Simulation summary

Compound  Symmetry  Functional  Imaginary part of the dielectric constant due to interband transitions at 0.5 eV  Imaginary part of the dielectric constant due to interband transitions at 0.75 eV  Imaginary part of the dielectric constant due to interband transitions at 1 eV  Imaginary part of the dielectric constant due to interband transitions at 1.25 eV  Imaginary part of the dielectric constant due to interband transitions at 1.5 eV  Imaginary part of the dielectric constant due to interband transitions at 2 eV
Ta2V3B2  C2/m  r2SCAN meta-GGA  57  31  29  30  26  23